rutile SnO2 (P42/mnm), pair made of an antimony-on-tin substitution and a zinc-on-tin substitution, charge +1, spin 1, about C1 symmetry, nucleus: Sn with 6 O at 2.03 to 2.08 Å, 4.68 Å from the atom with the most spin by DFT-HSE06 (remark: the isotropic part lacks core polarization) -> principal ¹¹⁹Sn hyperfine value (smallest in size) 12.3 MHz, principal ¹¹⁹Sn hyperfine value (middle in size) 12.6 MHz, principal ¹¹⁹Sn hyperfine value (largest in size) 13.1 MHz